Computed values

formula  system  functional  remark  Bader charge on Zr [e]  total ligand charge by Bader partitioning [e]  outward shift of the Zr atom [Å]  shortest Zr-surface bond distance, d_min [Å]  Nb(Zr–surface), remaining
F-covered monoclinic ZrO2(-111), 18.0 F atoms/nm²  top Zr atom (originally bonded to 6 F; already out on the surface, 6.4 Å from its lattice site) carrying 1 NH2 (the surface has 1 F fewer), surface: rebuilt, cell area: 1.33 nm²  r2SCAN+rVV10  includes a rearrangement of the surface; the surface has many rebuilt forms, and lower ones may exist; the surface is metastable, as it has a lower form  2.77  -0.52  -2.69  2.04  6